orthorhombic Ga3Au2La3 [Cmcm], Au-197 Moessbauer spectrometry by r²SCAN → quadrupole splitting (Au) 3.83 mm/s, field gradient Vzz (Au) 36.0 ×10²¹ V/m², field gradient's asymmetry (Au) 0.15
tetragonal Au2Mg2Sb [P4/mbm], Au-197 Moessbauer spectrometry by r²SCAN → quadrupole splitting (Au) -1.16 mm/s, field gradient Vzz (Au) -10.9 ×10²¹ V/m², field gradient's asymmetry (Au) 0.21